Computed values

Calculations on S incorporated on the P sublattice in zinc-blende GaP (F-43m) (charge +1) with PBEsol yield an onsite force constant Φ<sub>ii</sub> of the sulfur atom along any direction of 7.8 eV/Å².